First-principles data

Formula	System	Theory	²⁵Mg NQCC [MHz]	Asymmetry of the EFG tensor	Site spin magnetisation (Voronoi-cell integration) [electrons]	l = 0 projected spin population in the atom's PAW sphere [electrons]	Atomic p spin population ρp (PAW sphere) [electrons]	Nd↑ − Nd↓ in the atom's PAW sphere [electrons]
rocksalt MgO	Ag incorporated on the Mg sublattice, charge +1, spin 1, about Oh symmetry, nucleus: Mg with 6 O at 2.06 to 2.11 Å, 4.25 Å from the atom with the most spin, mean of 6 alike	HSE06 hybrid DFT	1.04	0.00	0.008	0.001	0.002	0.001